{"compound": "BaCu3InS4", "space_group": "No. 40", "system": "electrons", "method": "r²SCAN with spin–orbit coupling", "Seebeck coefficient (1e+18 cm⁻³ doping, 600 K) [μV K⁻¹]": -415, "Seebeck coefficient (1e+19 cm⁻³ doping, 600 K) [μV K⁻¹]": -225, "Seebeck coefficient (1e+20 cm⁻³ doping, 600 K) [μV K⁻¹]": -80}
{"compound": "Ba2ZnGe2OS6", "space_group": "No. 113", "system": "electrons", "method": "HSE06 with spin–orbit coupling", "Seebeck coefficient (1e+18 cm⁻³ doping, 600 K) [μV K⁻¹]": -429, "Seebeck coefficient (1e+19 cm⁻³ doping, 600 K) [μV K⁻¹]": -237, "Seebeck coefficient (1e+20 cm⁻³ doping, 600 K) [μV K⁻¹]": -91}
{"compound": "GeP2S6", "space_group": "R3", "system": "electrons", "method": "r²SCAN with spin–orbit coupling", "remark": "The undoped crystal's own electrons and holes change the coefficient by 10 μV/K or more up to 10¹⁸ per cm³ at 900 K, and the second set's often at heavier doping and lower temperature too. Those values hang on the gap, and on giving electrons and holes the same relaxation time. r2SCAN usually makes a gap too narrow. HSE06 gives these bands a gap of 1.79 eV", "Seebeck coefficient (1e+18 cm⁻³ doping, 600 K) [μV K⁻¹]": -644, "Seebeck coefficient (1e+19 cm⁻³ doping, 600 K) [μV K⁻¹]": -449, "Seebeck coefficient (1e+20 cm⁻³ doping, 600 K) [μV K⁻¹]": -273, "Seebeck coefficient (1e+21 cm⁻³ doping, 600 K) [μV K⁻¹]": -122}
{"compound": "Ca2ZnSbN", "space_group": "P4/mmm", "system": "holes", "method": "r²SCAN with spin–orbit coupling", "remark": "The undoped crystal's own electrons and holes change the coefficient by 10 μV/K or more up to 10²¹ per cm³ at 300 K, up to 10²¹ at 600 K and up to 10²¹ at 900 K, and the second set's often at heavier doping and lower temperature too. Those values hang on the overlap, and on giving electrons and holes the same relaxation time. r2SCAN can close a real gap. HSE06 gives these bands no gap", "Seebeck coefficient (1e+18 cm⁻³ doping, 600 K) [μV K⁻¹]": 24, "Seebeck coefficient (1e+19 cm⁻³ doping, 600 K) [μV K⁻¹]": 24, "Seebeck coefficient (1e+20 cm⁻³ doping, 600 K) [μV K⁻¹]": 26, "Seebeck coefficient (1e+21 cm⁻³ doping, 600 K) [μV K⁻¹]": 24}